Computed values

When the scandium indium oxide Sc$_{3}$InO$_{2}$ in Pmmn, No. 59 is calculated with HSE12, the electronic density of states near the Fermi level (within about 0.4 eV) is 0.199 states/eV per atom.
We ran DFT-LDA on the neutral As vacancy in potassium calcium arsenide KCaAs in P4/nmm, No. 129 (24-site supercell, all Δμ = 0 relative to the elemental phases) (remark: doubtful: it includes the strain energy of another functional's geometry) and found that its defect formation energy is 3.69 eV.